Simulation summary

## acetone adsorbed on bare Ru(0001), coverage 0.99 per nm², intact
vdW-DF2 results
closest bonding distance of adsorbate C to surface Ru: 2.23 Å